DFT results

Task: estimate the DD-RSH-CAM result for a neutral cesium vacancy (14-fold site) in orthorhombic Cs$_2$PtP$_2$ in Cmcm (supercell of 30 atoms).
Answer: calculated widest gap near the Fermi level 1.493 eV, net spin moment of the cell 1 μB and largest spin moment on one atom 0.230 μB

Task: estimate the DFT-PBEsol result for orthorhombic MnCo$_5$ in Amm2 (remark: doubtful).
Answer: volume 10 Å³/atom

Task: estimate the OFR2 result for Bi substituting for Sb (9-fold site) in BaPd6Sb4 in P-6m2 (1 in 12).
Answer: density of states within about 0.4 eV of the Fermi level 0.500 states/eV per atom

Q: What does DFT-r2SCAN give for a neutral Ni-on-Al antisite (4-fold site) in NiZn2Al6 in P31m (27-atom cell)?
A: The density of states within about 0.4 eV of the Fermi level is 0.348 states/eV per atom.

Q: What does r²SCAN+D3(BJ)-ATM give for a (100)-oriented surface of monoclinic Ga$_4$Al$_2$AsSb$_5$ in C2 (6.4 Å thick film)?
A: The electron affinity is 4.7 eV.

Q: What does DFT-PBEsol give for orthorhombic InGa$_2$NAs$_2$ in Imm2?
A: The density of states within about 0.4 eV of the Fermi level is 0.103 states/eV per atom, the shear modulus (Hill average) is 40.07 GPa, the Young's modulus (Hill average) is 103.7 GPa, the Poisson's ratio (Hill average) is 0.294 and the Vickers hardness (empirical estimate) is 6.051 GPa.

Task: estimate the TM result for neutral rhodium on the tin site in tetragonal CrRh$_2$Sn in I4/mmm (32-atom supercell, elemental reference states) (remark: doubtful: it includes the strain energy of another functional's geometry).
Answer: formation energy 2.3 eV

Q: What does DFT-PBEsol give for MnNb2Ge in Ama2?
A: The calculated band gap is 0.0 eV.